Calculated properties

With PBEsol, we obtain for Au7Ta5 (C2/m, No. 12) a density of states within about 0.4 eV of the Fermi energy of 0.694 states/eV per atom.

Calculations on RhNiCs2S4 (P2/c, No. 13) (uniaxial strain ∥ [010]: -3%, transverse dimensions constant) with r2SCAN+rVV10 yield a density of states within about 0.4 eV of the Fermi energy of 0.295 states/eV per atom, a spin polarisation of the electronic states near the Fermi level of 94.11 % and a maximum atom-resolved spin moment of 0.941 μ_B.

Calculations on Ga3Al5N7Sb (P3m1) with r²SCAN yield a density of states within about 0.4 eV of the Fermi energy of 0.067 states/eV per atom.

With OFR2, we obtain for Sn2WNbTe8 (Pmm2, No. 25) a density of states within about 0.4 eV of the Fermi energy of 0.621 states/eV per atom.

Calculations on NbZr5C5 (C2/m, No. 12) (uniaxial strain ∥ [001]: +1.5%, transverse dimensions constant) with optB88-vdW yield a density of states within about 0.4 eV of the Fermi energy of 0.346 states/eV per atom.

With LDA, we obtain for Al4Co6Rh3Ag3 (Cm, No. 8) a density of states within about 0.4 eV of the Fermi energy of 0.900 states/eV per atom, a spin polarisation of the electronic states near the Fermi level of -55.94 % and a maximum atom-resolved spin moment of 1.692 μ_B.

With LDA, we obtain for Au2PdNi3Ta2 (C222, No. 21) a density of states within about 0.4 eV of the Fermi energy of 0.742 states/eV per atom.

With PBEsol, we obtain for Cd2AgCe (P4_2/mmc, No. 131) a density of states within about 0.4 eV of the Fermi energy of 2.342 states/eV per atom, a spin polarisation of the electronic states near the Fermi level of 56.00 %, a maximum atom-resolved spin moment of 1.006 μ_B and a relative energy vs. Fm-3m ordering of 135.0 meV/atom.

Calculations on In8CuAuNi2 (P422, No. 89) with rVV10 yield a density of states within about 0.4 eV of the Fermi energy of 0.433 states/eV per atom.

Calculations on Al9Y3N2 (P-3m1) (on the lattice of Al9In3N2) with PBEsol yield a density of states within about 0.4 eV of the Fermi energy of 0.447 states/eV per atom.

With PBEsol, we obtain for Al9Cu4Pt2 (P-3m1, No. 164) a density of states within about 0.4 eV of the Fermi energy of 0.242 states/eV per atom.

With PBEsol, we obtain for Fe3Pt2Pd (P4/mmm) (spins parallel) a density of states within about 0.4 eV of the Fermi energy of 0.754 states/eV per atom, a spin polarisation of the electronic states near the Fermi level of -38.09 % and a maximum atom-resolved spin moment of 2.892 μ_B.

With PBEsol, we obtain for Pb3Hg3S2Te4 (P4mm) a density of states within about 0.4 eV of the Fermi energy of 0.401 states/eV per atom.

Calculations on In5SbTe9 (P31m, No. 157) with r2SCAN+D3(BJ) yield a density of states within about 0.4 eV of the Fermi energy of 0.225 states/eV per atom.

Calculations on Rh2ZnPdBi8 (I4/mmm) with rev-vdW-DF2 yield a density of states within about 0.4 eV of the Fermi energy of 0.368 states/eV per atom.

Calculations on RuW3Ta4 (C2/m, No. 12) with MS-B86bl yield a density of states within about 0.4 eV of the Fermi energy of 0.484 states/eV per atom.